Q: What does r2SCAN+U, scaled to measurement give for SrZnO2 (Pnma)?
A: The E_em(Mn²⁺) from r²SCAN+U is 2.21 eV.

Task: estimate the r2SCAN+U, scaled to measurement result for garnet-type Cd3Sc2Ge3O12.
Answer: E_em(Mn²⁺) from r²SCAN+U 2.21 eV

Q: What does r2SCAN+U, scaled to measurement give for Mg2CdS3 (I4/mmm)?
A: The E_em(Mn²⁺) from r²SCAN+U is 1.84 eV.

Task: estimate the r2SCAN+U, scaled to measurement result for Ba2SrMgTa2O9 (P-3m1).
Answer: E_em(Mn²⁺) from r²SCAN+U 1.68 eV